formula, space group, case, lab value, functional, result
Ag2 Cd1 S3 Se1 Si1, "Cm, monoclinic", -, -, r²SCAN, ρ 4.79 g/cm³; decomposition energy (negative if stable) 25 meV per atom; atomization energy per atom 3.39 eV/atom
Ni6 Sn6 Ta5, "Cm, monoclinic", -, -, r²SCAN, ρ 10.50 g/cm³; decomposition energy (negative if stable) 11 meV per atom; atomization energy per atom 5.36 eV/atom; DOS at E_F 0.29 per eV per atom
Te6 Ti1 Zn2 Zr1, "Pm, monoclinic", -, -, r2SCAN+rVV10, ρ 6.02 g/cm³; decomposition energy (negative if stable) 34 meV per atom; atomization energy per atom 3.67 eV/atom; DOS at E_F 0.19 per eV per atom
SnRu2Se4, P63/mmc, -, -, r2SCAN+rVV10, ρ 7.34 g/cm³; decomposition energy (negative if stable) 328 meV per atom; atomization energy per atom 4.13 eV/atom; DOS at E_F 0.44 per eV per atom
chalcopyrite BeGeAs2, -, -, -, r2SCAN+rVV10, ρ 4.90 g/cm³; decomposition energy (negative if stable) -66 meV per atom; atomization energy per atom 3.76 eV/atom
Fe1 Nb2 O7, "P-1, triclinic", -, -, r2SCAN+U+rVV10, ρ 5.02 g/cm³; decomposition energy (negative if stable) 44 meV per atom
Na1 Pb1 Te1, "P-3m1, trigonal", -, -, optB86b-vdW, ρ 4.90 g/cm³; decomposition energy (negative if stable) 252 meV per atom; DOS at E_F 0.26 per eV per atom
Mg1 O4 Sc2, "P-1, triclinic", -, -, r2SCAN+U, ρ 3.81 g/cm³
As6 Ge3 S1, "C2/m, monoclinic", -, -, r2SCAN+rVV10, ρ 4.65 g/cm³; decomposition energy (negative if stable) 16 meV per atom; atomization energy per atom 3.46 eV/atom
Al2 Ru1 Si1, "P4/nmm, tetragonal", -, -, r²SCAN, ρ 5.48 g/cm³; decomposition energy (negative if stable) 182 meV per atom; atomization energy per atom 4.93 eV/atom; DOS at E_F 0.19 per eV per atom
Bi2 Ge2 S5, "Pm, monoclinic", -, -, r2SCAN+rVV10, ρ 5.75 g/cm³; decomposition energy (negative if stable) 36 meV per atom; atomization energy per atom 3.53 eV/atom
In2 N5 Nb1 Zn2, "P2_1, monoclinic", -, -, r²SCAN, ρ 6.34 g/cm³; decomposition energy (negative if stable) 12 meV per atom; atomization energy per atom 4.21 eV/atom
Bi2 Fe1 O5, "P1, triclinic", -, -, r²SCAN, ρ 8.00 g/cm³; decomposition energy (negative if stable) 67 meV per atom; atomization energy per atom 4.21 eV/atom
Pt1 Te3 V2, "C2/m, monoclinic", -, -, r2SCAN+rVV10, ρ 7.53 g/cm³; decomposition energy (negative if stable) 86 meV per atom; atomization energy per atom 4.40 eV/atom; DOS at E_F 0.28 per eV per atom
C2 Sr5 Te1, "Pmm2, orthorhombic", -, -, r²SCAN, ρ 3.23 g/cm³; decomposition energy (negative if stable) 56 meV per atom; atomization energy per atom 3.84 eV/atom; DOS at E_F 0.47 per eV per atom
Ge1 Y5, "Pnma, orthorhombic", -, -, r²SCAN, ρ 4.66 g/cm³; atomization energy per atom 4.43 eV/atom; DOS at E_F 0.702 per eV per atom
Al3 In2 Mn1 O12 Sc2, "P-6m2, hexagonal", -, -, r²SCAN, ρ 4.99 g/cm³; decomposition energy (negative if stable) 36 meV per atom; atomization energy per atom 5.95 eV/atom
La2 O5 Pt1, "P4_2/m, tetragonal", -, -, r²SCAN, ρ 7.41 g/cm³; decomposition energy (negative if stable) 46 meV per atom; atomization energy per atom 6.04 eV/atom
Ba1 Cu1 F7 Zn1, "P2_1/c, monoclinic", -, -, r²SCAN, ρ 5.12 g/cm³; atomization energy per atom 4.12 eV/atom
S2 Se1 Th3, "P-3m1, trigonal", -, -, LDA, ρ 10.04 g/cm³; decomposition energy (negative if stable) -2 meV per atom; DOS at E_F 0.71 per eV per atom
P1 Se6 Sr2 Y1, "Cmc2_1, orthorhombic", -, -, r²SCAN, ρ 4.27 g/cm³; decomposition energy (negative if stable) 104 meV per atom; atomization energy per atom 4.13 eV/atom
HfO2, C2/m, -, "HfO2 (phase not stated): cohesive energy 7.815 eV per atom (heats of formation); HfO2 (tetragonal, P42/nmc): density 10.01 g/cm³ (theoretical density)", r²SCAN, ρ 8.04 g/cm³; atomization energy per atom 7.73 eV/atom
GaTa3O9, Amm2, no spin, -, r²SCAN, ρ 7.41 g/cm³; atomization energy per atom 6.87 eV/atom
ZrOs3B2, P6/mmm, -, -, r²SCAN, ρ 14.71 g/cm³; decomposition energy (negative if stable) 163 meV per atom; atomization energy per atom 7.39 eV/atom; DOS at E_F 0.71 per eV per atom